K₂CuO₂(100) surface (space group I4/mmm, No. 139), t_film = 7.7 Å / hybrid DFT (HSE06) / largest spin moment on one atom: 0.535 μB
BaSb (space group P6̄2m, No. 189), neutral vacancy on the barium sublattice (site 2 of 2), 36-atom host supercell / HISS / largest spin moment on one atom: 0.198 μB
Mn₂PtPd(110) surface (space group Pmmm, No. 47), t_film = 4.4 Å / DFT-PBEsol (remark: not the ground state; doubtful: differences from other cells or methods may come from unequal k-meshes, smearings or other settings) / largest spin moment on one atom: 3.916 μB
Rh₃Pt₁₂Cu (space group P4/mmm, No. 123), iron-on-platinum substitution (site 3 of 5), x_Fe = 8.33% / hybrid DFT (HSE06) / largest spin moment on one atom: 3.759 μB